{"formula": "NpCm2O6", "sg": "P-3m1", "xc": "r2SCAN", "hole effective mass in the ab plane [m_0]": 6.5, "effective hole mass along the crystallographic c axis [m_0]": 20}
{"formula": "AgPt6V", "sg": "P4/mmm", "xc": "r2SCAN", "average partial charge on vanadium by Bader partitioning [e]": 1.46, "average partial charge on platinum by Bader partitioning [e]": -0.29, "average partial charge on silver by Bader partitioning [e]": 0.29}
{"formula": "AgPd3", "sg": "Imm2", "xc": "r2SCAN", "PDOS(EF) of palladium 4d orbitals per eV per atom of Pd": 1.26, "PDOS(EF) of silver 4d orbitals per eV per atom of Ag": 0.069}
{"formula": "ordered Hg0.5Cd0.5S", "sg": "P3m1", "xc": "r2SCAN+rVV10", "hole effective mass in the ab plane [m_0]": 0.80, "effective hole mass along the crystallographic c axis [m_0]": 1.6}